- Sc3InBN5 [R3m]: PBE volume 11 Å³/atom